Computed values

crystal  symmetry  case  method  result
Hf3CoIrCuInSb2  P3m1  -  DFT (r2SCAN)  atomic volume 20 Å^3/atom
titanium nickel platinum nitride Ti7Ni3Pt6N3  Pm-3m  (210)-oriented surface, non-spin-polarized  DFT (PBEsol)  surface energy per unit area 2.5 J m⁻²
YbZrS3  R-3  -  r2SCAN+rVV10  atomic volume 23 Å^3/atom
NaCd2ScHf2S8  P2221  (102)-oriented surface  r2SCAN+rVV10  surface energy per unit area 0.7 J m⁻²
Sc4ZrN5  I4/mmm  -  DFT (r2SCAN)  shear modulus G 174 GPa; elastic modulus 414 GPa
lead magnesium hafnium nitride PbMg16Hf15N32  P-4m2  -  DFT (r2SCAN)  mass per unit volume 8.60 g/cm³; formation energy ΔE_cp relative to the most competing phases 42 meV atom⁻¹; energy of cohesion 5.91 eV per atom
silver bismuth fluoride AgBiF4  I41/amd  (101)-oriented surface  DFT (r2SCAN)  surface energy per unit area 0.4 J m⁻²
AuCd-type MoIr  -  (001)-oriented surface, slab: large  DFT (r2SCAN)  r²SCAN adsorption energy of F -0.72 eV